Formula  Symmetry  Method  Result
GaRh₆Nb₅  Immm, No. 71  r²SCAN  product of resistivity and electron mean free path along the least favourable axis 39.4 ×10⁻¹⁶ Ω m²
C₈H₇Cl₂NO  P2₁/c, No. 14  r2SCAN+rVV10  mean atomic volume 10.7 Å³/atom